Calculated properties

1. dissociation of [Sc(C₂O₄)(H₂O)₅]⁺ into [Sc(C₂O₄)(OH)(H₂O)₄] and H⁺ in aqueous solution, ligand, in any protonation state: oxalate: DLPNO-CCSD(T)/CBS//B3LYP-D4 plus ωB97M-V/SMD solvation with no outer waters and a literature proton hydration energy (remark: the same calculation in ωB97M-V/SMD missed its lab check; the method's mean absolute error on like measurements is 4.4 log units) pK_a at 25 °C 5.4
2. gas-phase dissociation La(NH2)(OEt)2⁺ → La(OEt)2⁺ + NH2: ωB97M-V//ωB97X-D3(BJ) (remark: not checked against measurements) dissociation energy at 0 K 1.13 eV
3. bare Mo(110), band of the antisymmetric stretch of H bonded to Mo and Si (mixed with the symmetric stretch of H bonded to Mo and Si; one mode per cell) at the reacting site after the step SiH3* → SiH2* + H* (earlier: SiH4 dissociates at its bond to H), 1.1 nm² cell: r2SCAN+rVV10 (remark: the product may have lower forms) proportion of the band due to the named motion 61 %
4. perovskite (BaTiO₃)_8 containing 1 substitutional Zn at Ba positions, stress-free, space group P4mm, pseudocubic axes a ≤ b ≤ c: r2SCAN+rVV10 (remark: not checked against measurements; the cell is polar, so this may be a frozen ferroelectric's response; includes local shifts around the defects) formal-charge ionic polarization 38.4 μC/cm²
5. sinoite (disilicon dinitride oxide), P_Si–P_Si complex, charge 0, atom: P with 3 N at 1.53 to 1.68 Å and 1 O at 1.58 Å, part of the defect: PBEsol ΔSCF on r2SCAN geometries (remark: such values missed their lab check, which had only other elements) P 2p core-level binding energy shift relative to substitutional P on the Si site in charge state +1 -1.75 eV
6. solid Y(C14H26NO2)3 (C14H26NO2 has SMILES COCCN=C(C=C([O-])C(C)(C)C)C(C)(C)C), molecular crystal, space group P21/c, 4 formula units per primitive cell, hypothetical packing copied from the Er analogue: rev-vdW-DF2 calculated density 1.169 g/cm³, length of the unique-axis lattice vector 26.930 Å
7. Ga vacancy near the interface of coherently strained Al₀.₂₅Ga₀.₇₅N on GaN(0001), 4.2 Å into the GaN from interface 2, the N face, (000-1), of GaN against Al0.25Ga0.75N, at a site bonded to 4 N: DFT-HSE06 (remark: one site in one model; the defect moves or rebonds away from this site; includes a wider rearrangement of the stack; this method missed its lab check) effective correlation energy U for defect charge q = +3 0.74 eV
8. α-Al2O3 (R-3c), As on Al's site, net spin 1 μB at charge +1 and 0 μB at charge 0: r2SCAN + one-dimensional multiphonon theory with HSE06 coupling (remark: one charge is never the lowest (negative U); such values missed their lab check badly, and real capture can be far faster) hole trapping cross-section at 300 K, direct multiphonon mechanism, trap charge 0 before capture 9e-18 cm²